{"formula": "TiCoNiZn (110) surface", "sg": "F-43m, #216", "case": "10.2 Å film", "xc": "r2SCAN+rVV10", "work function [eV]": 4.63}